DFT results

## RuH(PF2)(PF3)2* → RuH(PF3)2* + PF2* on Ru(0001)
harmonic transition-state theory on rev-vdW-DF2 results
remark: this method missed its lab check on barriers; the saddle has no imaginary mode on a rigid slab; an earlier saddle may be higher
log10 of the forward rate constant in s⁻¹ (200 °C): 5.5
log10 of the forward rate constant in s⁻¹ (300 °C): 6.9
log10 of the forward rate constant in s⁻¹ (400 °C): 7.8

## elementary step CHCCCH* + * → CHCCC* + H* on Mo(321)
harmonic transition-state theory on optB88-vdW//rev-vdW-DF2 results
remark: the same calculation in rev-vdW-DF2 missed its lab check on barriers
log10 of the forward rate constant in s⁻¹ (200 °C): 6.2
log10 of the forward rate constant in s⁻¹ (300 °C): 7.5
log10 of the forward rate constant in s⁻¹ (400 °C): 8.3
log10 of the backward rate constant in s⁻¹ (300 °C, per site at unit coverages): 4.1
log10 of the reaction probability per collision from the gas (300 °C): 0.0